Computed values

* Ba3O(110) [Cmme, no. 67], t_film = 12.0 Å: r2SCAN meta-GGA vacuum work function 2.11 eV
* Sr4SnP [P4/mmm], (101) surface, 17.4 Å film: DFT (PBEsol) vacuum work function 2.04 eV
* Nb3Ge2(100) [P4/mbm, no. 127], t_film = 13.6 Å: mBEEF vacuum work function 4.29 eV
* LaCoPdSb2(110) [P4/nmm, no. 129], t_film = 6.8 Å: HSE06 hybrid DFT vacuum work function 4.15 eV
* Sc3NiAu2(10-10) [P-3m1, no. 164], t_film = 8.0 Å: HSE06 hybrid DFT vacuum work function 3.42 eV
* Rh6Zn5B(001) [Immm, no. 71], t_film = 6.1 Å: r2SCAN+SOC vacuum work function 4.77 eV
* Au3Cu2, thin (001)-oriented layer, ~13 Å thick ({111} of the parent tetragonal lattice), outermost Au replaced by Ag: DFT-LDA vacuum work function 4.57 eV
* CaPt2(10-10) [P63/mmc, no. 194], t_film = 4.6 Å: SOGGA vacuum work function 3.32 eV